When Pb₂TiSrO₆ (F4̄3m) is calculated with SevenNet-0 (machine-learned potential), the mean atomic volume is 14 Å^3/atom.